DFT results

- orthorhombic KSnBr3 (space group Cmcm): DFT (PBEsol) K0 20 GPa
- ScPd6Sn2 (space group P-62m): DFT (PBEsol) N(E) within ~0.4 eV of EF 0.317 states/eV per atom
- tetragonal Rh5Cu (space group P4/mmm): PET-OMAD-S (machine-learned potential) heat of formation 0.03 eV per atom
- orthorhombic MgHg2Zn2Te5(100) surface (space group Imm2), 8.9 Å film: HSE06 hybrid DFT electron affinity χ 3.83 eV
- triclinic Sc6Ge2PS3 (space group P-1): DFT (PBEsol) N(E) within ~0.4 eV of EF 0.282 states/eV per atom
- Ru4CuAl5, (110) surface slab, about 9 Å thick ({310} on the underlying cubic axes), with Pt for the outermost Ru: DFT-LDA work function 4.73 eV
- tetragonal FeRh2Ge(100) surface (space group I4/mmm), 7.9 Å film: DFT (PBEsol) work function 4.79 eV
- orthorhombic Ta3Ru4Cu (space group Pmmm), neutral B interstitial defect, 32-atom cell, from the pure elements: HSE06 hybrid DFT (remark: doubtful: it includes the strain energy of another functional's geometry) formation enthalpy 1.01 eV
- tetragonal Sr2FeO3Br (space group P4/nmm), nanosheet, 2 layers: DFT-LDA N(E) within ~0.2 eV of EF 0.367 states/eV per atom, spin polarization ratio near the Fermi energy -75.08 %, maximum local spin moment 3.463 μ_B
- monoclinic La3NPBi(010) surface (space group P21/m), 6.5 Å film: r2SCAN+SOC electron affinity χ 2.23 eV
- tetragonal La2NTe (space group P4/nmm): MACE-MPA-0 (machine-learned potential) V/N 27.0 Å3/atom
- cubic Ca2SiGeO6 (space group Fm-3m): HSE06 hybrid DFT heat of formation -2.58 eV per atom